{"compound": "Nb4O15Tc2", "space_group": "C2/c", "system": "double counting: following, bands: r2scan, kelvin: 600", "method": "r2SCAN+DMFT at 600 K", "magnetic ions' share of the states at the poorer edge of the gap by DMFT, taken as 0 if there is no gap or a wide band sets it [%]": 0.00}
{"compound": "Ni2O5Zn2", "space_group": "Cm", "method": "r2SCAN+U", "formation energy [eV/atom]": -1.28}
{"compound": "Bi2O7Ru", "space_group": "Ima2", "method": "r2SCAN+rVV10", "volume [Å³/atom]": 15.3}
{"compound": "δ-aluminum oxyhydroxide", "space_group": "Pmn21", "system": "(010) facet", "method": "r2SCAN+rVV10", "ionization potential [eV]": 5.20}
{"compound": "MoO7Ta2", "space_group": "C2/c", "method": "r2SCAN+U+rVV10", "remark": "the magnetic order is undecided", "magnetic moment [μB/atom]": 0.20}
{"compound": "AlFe4GeO8", "space_group": "P213", "system": "(201) facet", "method": "r2SCAN", "remark": "may be polar", "surface energy [J/m2]": 1.40}
{"compound": "OSc4Sn", "space_group": "C2/c", "method": "the RPA on formation and cohesion (on r2SCAN's orbitals)", "cohesive energy by the RPA [eV per atom]": 4.86}
{"compound": "CrITe", "space_group": "Pmmn", "system": "(001) facet", "method": "r2SCAN+rVV10", "surface energy [J/m2]": 0.13}
{"compound": "CuHfPt", "space_group": "Pnma", "method": "a learned potential, on a structure that the potential relaxed and DFT didn't", "volume by a learned potential, on a structure that it relaxed and DFT didn't [Å³ per atom]": 15.98, "formation energy by a learned potential, on a structure that it relaxed and DFT didn't [eV per atom]": -0.764, "energy above rivals by a learned potential, on a structure that it relaxed and DFT didn't [meV per atom]": 22}
{"compound": "Sc2Mo3Mn4Al3C6", "space_group": "P-62m", "method": "r2SCAN", "density [g/cm³]": 5.79, "energy above competing phases [meV/atom]": 34, "cohesive energy [eV/atom]": 5.55, "states at Fermi level [per eV per atom]": 0.38}
{"compound": "BeO4SiZn", "space_group": "I212121", "method": "HSE06", "formation energy [eV/atom]": -2.46}
{"compound": "Nb8Mn12Be3Zn", "space_group": "P2/m", "system": "(001) surface, no spin", "method": "PBEsol", "surface energy [J/m2]": 2.99}
{"compound": "lanthanum tantalum oxynitride (LaTaON2)", "space_group": "Ima2", "method": "r2SCAN+rVV10", "magnetic moment [μB/atom]": 0.00}
{"compound": "Ge2P2Zn", "space_group": "C2", "method": "r2SCAN+rVV10", "density [g/cm³]": 4.46, "energy above competing phases [meV/atom]": 8, "cohesive energy [eV/atom]": 3.60}
{"compound": "AsRb3S3Te", "space_group": "Pnma", "method": "r2SCAN", "volume [Å³/atom]": 35.6}
{"compound": "Ta3Mo3C", "space_group": "Fd-3m", "method": "r2SCAN", "magnetic moment [μB/atom]": 0.00}
{"compound": "ZnFe2GeN4", "space_group": "Pc", "method": "r2SCAN", "volume [Å³/atom]": 11.4}
{"compound": "wurtzite manganese mononitride", "method": "r2SCAN", "volume [Å³/atom]": 11.0}
{"compound": "GaLi2Sc", "space_group": "F-43m", "method": "r2SCAN", "volume [Å³/atom]": 17.3}
{"compound": "NiZrWN4", "space_group": "Pnma", "system": "no spin", "method": "r2SCAN", "volume [Å³/atom]": 12.0}
{"compound": "AgCrIr2", "space_group": "P4/mmm", "method": "r2SCAN", "formation energy [eV/atom]": -0.14}
{"compound": "HgSnSr2", "space_group": "Fm-3m", "method": "r2SCAN+rVV10", "energy given off on taking up N2 [eV per molecule]": 1.20}
{"compound": "N3Ti2V", "space_group": "P2/c", "method": "r2SCAN", "magnetic moment [μB/atom]": 0.00}
{"compound": "Al3Ge3Ni", "space_group": "P-3m1", "method": "PBEsol", "volume [Å³/atom]": 19.0}